DFT results

At the r²SCAN+rVV10 level, AgBr4CoCu [I-4] (uniaxial strain ∥ [110]: +3%, transverse dimensions constant) shows a theoretical band gap of 1.18 eV.

At the r2SCAN level, Al2Ca3GaLa3Si3 [C2] shows a theoretical band gap of 0.00 eV.

According to PBEsol, NaScMnCl6 [P312] has a theoretical band gap of 1.97 eV.

At the sX-LDA level, BrCs2IO8 [I-4m2] shows a theoretical band gap of 5.25 eV.